formula	symmetry	case	method	remark	result
bare (0001)-oriented β-Si3N4 surface	-	surface Si atom (bonded to 3 N and H; 0.4 Å below the adsorbate-free surface's top heavy atom) beside reacted SiHMe3 (split into C2H7Si (on N and Si) and CH3 (on Si)), coverage 0.67 per nm²	PBEsol ΔSCF on r2SCAN+rVV10 geometries	its lab check passed, but had no case like this; the surface is metastable, as it has a lower form; other products may be lower	binding energy E_b of the silicon 2p3/2 level with respect to the vacuum level of the surface without adsorbates (calibrated to one measured line) 106.86 eV; binding energy offset of the silicon 2p3/2 photoemission peak from the substrate's own peak 0.13 eV
gaseous SiFBr2I	-	name: dibromofluoroiodosilane	binary-encounter-Bethe (BEB) theory on G0W0 levels//ωB97X-D3(BJ)	not checked against measurements	electron energy E_max at peak ionization cross section 64 eV
In-Zn-O in the amorphous phase (In:Zn at. ratio 5:1)	-	hydroxyl's O at interstitial H (charge -1; with two electrons trapped on metals)	LAK on r2SCAN geometries	such values missed their lab check; a learned potential made the glass; most sites may ionize in a larger cell; some sites aren't minima in HSE06; most sites include a lasting rearrangement of the glass; most sites are probably less stable than at charge +1	absolute value of C_Q(¹⁷O), averaged over the 4 sites with 1 In + 1 Zn coordination 5.89 MHz
luzonite-type Ga0.75Al0.25As	-	molybdenum atom occupying a gallium lattice site (Mo_Ga), an ordered alloy	r²SCAN	the spin is unsure	N_unpaired (q = +1) 2; N_unpaired (q = -1) 0.0; Mo site-projected magnetic moment inside the PAW augmentation sphere, defect charge +1 1.72 Bohr magnetons
wurtzite ZnO	P63mc	Ag on Zn's site next to Li on Zn's site, in its lowest form at each charge	HSE06	the pair may not be bound; it may have changed its form; not checked against measurements	(-1/-2) charge transition level above the VBM at +2% biaxial strain in the (001) plane 1.810 eV
w-aluminium nitride	-	zirconium–oxygen complex (Zr_Al–O_N), charge +1, spin 1/2, about Cs symmetry, nucleus: Al with 4 N at 1.86 to 1.90 Å, 3.19 Å from the atom with the most spin, mean of 2 alike	DD-PBE0 on HSE06 geometries	the isotropic part lacks core polarization	²⁷Al Fermi contact coupling A_iso 15.1 MHz; b(²⁷Al) = (A_∥ − A_iso)/2 1.19 MHz
cubic ordered In0.25Al0.75As	P-43m	platinum interstitial defect (Pt_i), an ordered alloy	HSE06	a lower state may be missing; spin-orbit coupling matters here, and is left out; less sure for a partly filled d or f shell; this method missed its lab check	charge-state transition level (0/1+) referenced to the VBM 0.41 eV; charge-state transition level (0/1+) under the CBM 1.74 eV
Si-N cleavage by F⁻(aq) + NH4⁺(aq) in Si(NH2)(OH)2-NHSiH3 (SiN cluster model)	-	3 further explicit waters, etchant at 1 mol/L, its parts already together, associative path	r2SCAN-D4/SMD//B3LYP-D4	this method missed its lab check	ΔG(separated reactants → reactant complex) at 25 °C 9.0 kJ/mol; Gibbs free energy of the first transition state (Si-F bond formation) relative to the separated reactants at 25 °C 36.2 kJ/mol; relative free energy ΔG of the adduct IM1 at 25 °C (separated reactants taken as zero) 22.2 kJ/mol; ΔG of TS2 vs. separated reactants (H transfer, 25 °C) 30.7 kJ/mol; Gibbs free energy of the second intermediate (adduct) relative to the separated reactants at 25 °C 13.9 kJ/mol; Gibbs free energy of TS3 (Si-N bond cleavage and H transfer) relative to the separated reactants at 25 °C 20.6 kJ/mol
polar Pca2₁ phase of Hf0.75Zr0.25O2 with 3.12 cat.% Ti	-	stress-free, one quasi-random Hf23Zr8TiO64 cell	PBEsol	-	orientationally averaged static dielectric constant, clamped cell 24.5; static dielectric tensor component ε_11 at fixed strain, with 1 along the long axis a 21.6; low-frequency dielectric constant along [010], clamped cell 27.2; ε_33^S (static, polar axis c) 24.6
monoclinic (P21/c) Hf0.5Zr0.5O2 with Y on 6.25% of the cation sites and H on 3.12% of the anion sites	-	stress-free, one quasi-random Hf15Zr15Y2O62H2 cell	PBEsol	not checked against measurements	min(a_pc, b_pc, c_pc) 5.134 angstrom; length of the middle pseudocubic axis 5.193 angstrom; long-axis lattice parameter of the pseudocubic cell 5.304 angstrom
clean Pd(111) single-crystal surface	-	ordered monolayer of the amine C8H19N (R-NH2 → RNH2*, R = octyl), 4.36 molecules per nm², 2 per cell	rev-vdW-DF2	not checked against measurements; r2SCAN+rVV10's magnetism here may be an artefact	ΔE_rxn per molecule (vs uncoated surface + gas, negative if favourable) -1.48 eV; energy change per unit area on reaction of the gas with the uncoated surface (negative if energy is released) -6.5 eV/nm²; φ (uncoated substrate) 5.56 eV
amorphous 4:1:1 indium-gallium-zinc oxide	-	O atom (bonded to 1 In, 1 Ga and 1 Zn; 3.51 Å from the defect) at interstitial H (charge -1; as a hydroxyl; nearest metals Ga at 2.4 Å, In at 2.7 Å, In at 2.7 Å, In at 2.9 Å and In at 3.1 Å)	LAK on r2SCAN geometries	such values missed their lab check; a learned potential made the glass; metals trap two of the electrons, and in HSE06 such forms are almost never as stable as charge +1; includes a lasting rearrangement of the glass	¹⁷O QCC (C_Q) 2.99 MHz
hexagonal tungsten monocarbide	P-6m2	migration of the tantalum interstitial	r²SCAN	not checked against measurements; a lower path may be missing	barrier to long-range 3D migration 3.74 eV; highest saddle-point energy along the Ta diffusion path relative to bulk Ta 15.07 eV; migration barrier for purely interstitial diffusion, without occupying a host lattice site 2.97 eV
a rearranged form of bare C54-TiSi2(001), after adsorbing 3.8 S per nm²	-	1.57 nm² cell	r2SCAN+rVV10	a rebuilt layer, which a real surface needn't reach	mean atomic charge (Bader) of added S coordinated by 2 Si and 2 Ti atoms -1.35 e; mean length of the S–Ti bonds of added S bonded to 2 Si and 2 Ti 2.759 angstrom; mean sulfur–silicon bond length for newly added sulfur bonded to 2 silicon and 2 titanium 2.242 angstrom
glassy GeSe	-	reaction Ge-Se + NH3 → Ge-NH2 + H-Se of one molecule with one Ge-Se bond, at one 2.4 Å bond picked as typical, with the attacked Ge bonded to 4 Se, and the leaving Se to 2 Ge at an angle of 98° to the bond	r2SCAN on r2SCAN+rVV10 geometries	barely checked against measurements; a learned potential made the glass; other bonds change too; probably about 0.2 eV too low, to judge by coupled cluster on molecules; includes the molecule's move from another atom, where it may react more easily; a higher saddle may lie on the way	energy barrier relative to the most stable pre-reaction complex at the bond 1.44 eV
yttrium at the Σ9 (221)[1-10] symmetric tilt grain boundary in fcc copper	-	substituting on the most compressed Cu site, one solute atom per 0.77 nm²	r²SCAN	this method missed its lab check	solute segregation energy, referenced to a substitutional site in bulk Cu (negative values favour segregation) -0.46 eV
zircon-type hafnium(IV) silicate	-	titanium–phosphorus complex (Ti_Hf–P_Si), charge -2, spin 1/2, about C1 symmetry, nucleus: Hf with 8 O at 2.10 to 2.30 Å, 3.65 Å from the atom with the most spin	PBEsol on HSE06 geometries	hardly checked against measurements for such a metal; the isotropic part lacks core polarization	A_iso(¹⁷⁷Hf) 7.02 MHz; dipolar ¹⁷⁷Hf hyperfine coupling constant T (A∥ = a_iso + 2T) 0.47 MHz
amorphous InGaZnO4 with an amorphous HfO2 overlayer	-	O atom (bonded to 3 Hf at 2.10 to 2.13 Å; 4.4 Å from the defect's centre; 4.4 Å into the amorphous HfO2 from the interface) at interstitial O (charge -2; 5.8 Å into the amorphous HfO2 from the interface) in a stack	HSE06 ΔSCF	atoms' shifts narrowly missed their lab check; one small model of the interface; includes a wider rearrangement of the stack; atoms move off their sites	O 1s BE shift (reference: mean peak position inside the amorphous HfO2, defect absent) 0.14 eV
a regular Si-O bond near the interface of amorphous Al2O3 on amorphous SiO2	-	0.4 Å into the amorphous Al2O3 from interface 1, total charge 0, reaction: Si-O + H2 → Si-H + H-O	r²SCAN	one path at one site in one model; not checked against measurements	initial-state energy relative to the isolated neutral site and gas-phase H2 0.05 eV; final-state energy on the reaction path, measured from the unreacted neutral site and isolated H2 0.88 eV
elementary step MoOF4* → MoF4* + O* on CH3-covered Mo(110) with 7.1 preadsorbed CH3 per nm²	-	1.12 nm² cell	rev-vdW-DF2	the layer rearranges into a higher form than its reference, and a lower one may exist	Mo-O bond length in the transition state (breaking bond) 2.62 angstrom; abs(ν_imag) at the TS, rigid slab 67 1/cm; total net Bader charge of the adsorbed species in the TS geometry -2.22 e; ZPE difference between transition state and initial state -0.01 eV
reaction Al(CH3CH(CH2)CH3)(dmap)* → Al(dmap)* + CH3CH(CH2)CH3* on Al/Cu-terminated θ-CuAl2(101)	-	dmap: 1-dimethylamino-2-propoxide	RPBE//rev-vdW-DF2	-	transition-state energy relative to the adsorbed reactant 0.97 eV
silicon (111) surface, initially bare with a (2×2) adatom and rest-atom structure, with 2.6 × 10¹⁴ Br atoms/cm² adsorbed	-	removal of one surface atom as SiBr2(g), 1.53 nm² cell	rev-vdW-DF2//r2SCAN+rVV10	not checked against measurements; an upper bound	ΔE_removal at the most favorable site found, with any ligands drawn from the surface 3.84 eV
gaseous Si(NCO)3	-	name: tris(isocyanato)silicon	binary-encounter-Bethe (BEB) theory on Hartree-Fock orbitals with an ωB97M-V threshold	this method missed its lab check	maximum total electron ionization cross section σ_max 13.9 Å²
cubic zinc monosulfide	-	titanium interstitial defect (Ti_i)	r²SCAN	the guest may have taken a host atom's site	r_min(Ti–S), charge state q = 0 2.48 angstrom